First-principles data

Q: What does PBEsol on HSE06 geometries give for a Si–Si defect pair (Si$_{C}$–Si$_{C}$) in 4H-silicon carbide (4H polytype, charge +1, spin 1/2, on the hexagonal site of C and the hexagonal site of C, about Cs symmetry, nucleus: C with 4 Si at 1.87 to 1.90 Å, 3.22 Å from the atom with the most spin, mean of 2 alike)?
A: The carbon-13 contact hyperfine coupling is 10.8 MHz, the dipolar part of the ¹³C hyperfine interaction, (A∥ − A$_{iso}$)/2 is 9.94 MHz and the site spin magnetisation (Voronoi-cell integration) is 0.088 electrons.

Q: What does r2SCAN on HSE06 geometries give for a substitutional Cd atom in cubic diamond (carbon) (charge -1, spin 1/2, about C3v symmetry, nucleus: C with 4 C at 1.52 to 1.54 Å, 3.67 Å from the atom with the most spin, mean of 3 alike) (remark: in a test radical the isotropic part was over 25% off the all-electron value)?
A: The carbon-13 contact hyperfine coupling is 7.42 MHz and the dipolar part of the ¹³C hyperfine interaction, (A∥ − A$_{iso}$)/2 is 1.37 MHz.

Task: estimate the HSE06 result for C on O's site next to Ti on Hf's site in HfO2 in Pca21 (charge -1, spin 1/2, on the O site with 3 Hf at a mean 2.10 Å, about C1 symmetry, nucleus: C with 1 Ti at 1.89 Å and 2 Hf at 2.24 to 2.25 Å, part of the defect and with the most spin) (remark: this charge is never the stable one; the electron may be partly the host's own).
Answer: carbon-13 contact hyperfine coupling 36.8 MHz, dipolar part of the ¹³C hyperfine interaction, (A∥ − A$_{iso}$)/2 52.4 MHz, site spin magnetisation (Voronoi-cell integration) 0.676 electrons, local s-channel spin population (PAW-sphere projection) 0.016 electrons and p-orbital spin population in the atom's PAW sphere 0.314 electrons

Q: What does r2SCAN on HSE06 geometries give for a C–Sc defect pair (C$_{N}$–Sc$_{Al}$) in aluminum nitride (charge 0, spin 1/2, about C3v symmetry, nucleus: C with 3 Al at 1.94 to 1.95 Å and 1 Sc at 2.12 Å, part of the defect and with the most spin) (remark: in a test radical the isotropic part was over 25% off the all-electron value)?
A: The carbon-13 contact hyperfine coupling is 87.4 MHz and the dipolar part of the ¹³C hyperfine interaction, (A∥ − A$_{iso}$)/2 is 62.3 MHz.